DFT results

According to r²SCAN+D3(BJ), the zirconium tin sulfide ZrSn4S10 (C2/m, no. 12) (remark: doubtful) has an electron effective mass m* of 1.36 m₀. At the HSE06 hybrid DFT level, Sr3As2 (Immm) shows an electron effective mass m* of 0.20 m₀. According to HSE06 hybrid DFT, the magnesium mercury zinc selenide Mg2HgZnSe4 (I-42m, no. 121) has an electron effective mass m* of 0.15 m₀. At the GLLB-SC level, Mg2Ge2PSb2As (C2, no. 5) shows an electron effective mass m* of 0.13 m₀. At the HISS level, RbSnTe2S (P-1, no. 2) shows an electron effective mass m* of 0.48 m₀. At the HSE06 hybrid DFT level, Tl3OAt (P63/mmc, no. 194) shows an electron effective mass m* of 0.23 m₀. According to HSE06 hybrid DFT, BeZnSi2As4 (I-4, no. 82) (remark: doubtful) has an electron effective mass m* of 0.39 m₀. According to r2SCAN meta-GGA, LaBiO2Te (P21/m) has an electron effective mass m* of 0.86 m₀.